Simulation summary

Experimentally, CsSb (P212121) has a density of 4.58 g/cm³ (X-ray).
Q: What does r2SCAN+rVV10 give for monoclinic CsSb (cesium monoantimonide) (P21/c, monoclinic)?
A: The density is 4.60 g cm⁻³, the energy above the convex hull of competing phases is -37 meV per atom and the E_coh is 2.41 eV atom⁻¹.

Task: estimate the GGA-PBE result for hexagonal TmAuIn (P-62m, hexagonal).
Answer: density 11.79 g cm⁻³, energy above the convex hull of competing phases -43 meV per atom and DOS at the Fermi level 0.35 per eV per atom

Q: What does r²SCAN give for Sr4Sb3 (I-43d)?
A: The density is 4.75 g cm⁻³, the energy above the convex hull of competing phases is 34 meV per atom, the E_coh is 3.34 eV atom⁻¹ and the DOS at the Fermi level is 0.85 per eV per atom.

Measurements on CoFe2O4 (Fd-3m) find a density of 5.3 g/cm³ (given as specific gravity).
Q: What does r2SCAN+U give for inverse spinel cobalt ferrite (P4122, tetragonal)?
A: The density is 5.26 g cm⁻³ and the energy above the convex hull of competing phases is -34 meV per atom.

Q: What does r2SCAN+rVV10 give for MgBe3S4 (I-42m)?
A: The density is 2.30 g cm⁻³, the energy above the convex hull of competing phases is 75 meV per atom and the E_coh is 4.50 eV atom⁻¹.

Q: What does r2SCAN+U give for rhombohedral ZnMnTi2O6 (R3, rhombohedral)?
A: The density is 4.88 g cm⁻³ and the energy above the convex hull of competing phases is 9 meV per atom.

Q: What does GGA-PBE give for monoclinic HfZrSiO6 (C2/c, monoclinic)?
A: The density is 5.99 g cm⁻³, the energy above the convex hull of competing phases is 35 meV per atom and the E_coh is 7.19 eV atom⁻¹.

Q: What does r²SCAN give for cubic CuV2O4 (Fd-3m, cubic)?
A: The density is 5.28 g cm⁻³, the energy above the convex hull of competing phases is 101 meV per atom, the E_coh is 5.68 eV atom⁻¹ and the DOS at the Fermi level is 0.58 per eV per atom.

Q: What does r2SCAN+rVV10 give for monoclinic BaSrI4 (P2/m, monoclinic)?
A: The density is 4.21 g cm⁻³ and the E_coh is 3.62 eV atom⁻¹.

Q: What does r2SCAN+rVV10 give for Li2MnCl4 (Cmmm)?
A: The density is 2.60 g cm⁻³, the energy above the convex hull of competing phases is 0 meV per atom and the E_coh is 3.64 eV atom⁻¹.

Q: What does r²SCAN give for rhombohedral Sc2PtB (R-3m, rhombohedral)?
A: The density is 7.16 g cm⁻³, the E_coh is 5.44 eV atom⁻¹ and the DOS at the Fermi level is 0.58 per eV per atom.

Q: What does r2SCAN+rVV10 give for RbAlTi2O6 (Immm)?
A: The density is 3.80 g cm⁻³, the energy above the convex hull of competing phases is 30 meV per atom and the E_coh is 6.33 eV atom⁻¹.

Task: estimate the r2SCAN+U result for monoclinic Cs2NiO3 (C2/c, monoclinic).
Answer: density 5.41 g cm⁻³ and energy above the convex hull of competing phases 104 meV per atom

In experiments on ZnS (P63mc), the density is 4.09 g/cm³ (wurtzite 2H, X-ray density). In experiments on ZnS (zincblende, F-43m), the cohesive energy is 3.11 eV per atom.
Q: What does r2SCAN+rVV10 give for 2H-zinc monosulfide?
A: The density is 4.18 g cm⁻³, the energy above the convex hull of competing phases is -568 meV per atom and the E_coh is 3.35 eV atom⁻¹.

Task: estimate the r2SCAN+rVV10 result for KBa2GaSe4 (I-42m).
Answer: density 4.94 g cm⁻³, energy above the convex hull of competing phases 78 meV per atom and E_coh 4.09 eV atom⁻¹

As measured, YTaO4 (phase not stated) has a density of 7.5 g/cm³ (Nb-activated phosphor).
Q: What does GGA-PBE give for fergusonite yttrium orthotantalate (C2/c, monoclinic)?
A: The density is 7.37 g cm⁻³, the energy above the convex hull of competing phases is 4 meV per atom and the E_coh is 7.39 eV atom⁻¹.